DFT results

optB88-vdW//r2SCAN+rVV10 run on a-SiO2 slab with 4.1 surface OH per nm², reaction O-H* + Hf(MeCp)2Me2 → O-Hf(MeCp)2Me* + CH4 (Hf(MeCp)2Me2 = dimethylbis(methylcyclopentadienyl)hafnium) at a full inhibitor layer of acetic acid (bound by AcOH + OH* → C2H3O2* + H2O; 3.4 per nm²), less one molecule per cell,, 1.45 nm² supercell (remark: not checked against measurements; one patch of a glass that a learned potential made; the separated products may be too high; the slab has a lower form) finished: net reaction energy with reactants and products at infinite separation = -2.40 eV
RPBE//rev-vdW-DF2 run on the reaction Zn(C2H5)(hfac)* → Zn(hfac)* + C2H5* on Rh(111), hfac: hexafluoroacetylacetonate (remark: this method puts whole depositions too far uphill) finished: energy of reaction with all species adsorbed separately = 0.09 eV
r2SCAN+rVV10//rev-vdW-DF2 run on surface reaction SiClN(CH3)2_ads → N(CH3)2_ads + SiCl_ads at the Co/Si-terminated (100) surface of CoSi (remark: not checked against measurements; the slab's lower magnetic state isn't used) finished: energy of reaction with all species adsorbed separately = 0.32 eV
RPBE//rev-vdW-DF2 run on surface step H2O* + Br* ⟶ HBr* + OH* on tetragonal MoSi2(112) terminated by Si (remark: not checked against measurements) finished: energy of reaction with all species adsorbed separately = 0.37 eV